Simulation summary

compound & symmetry & case & functional & electron affinity [eV] \\
\hline
Rb2ZrBr6 & - & (111) film, about 12 Å thick (on the ordered crystal's own axes), with Cs for the outermost Rb & hybrid DFT (HSE06) & 2.98 \\
cesium thallium arsenide Cs₂TlAs & P2₁/m, No. 11 & (010) surface plane, film thickness 9.9 Å & hybrid DFT (HSE06) & 1.56 \\
TaAsO5 & P4/n & (100) surface, 6.6 Å film & DFT-PBEsol & 5.42 \\
RaCa2As2 & P-3m1 & (11-20) surface, 4.9 Å film & DFT-PBEsol & 2.34 \\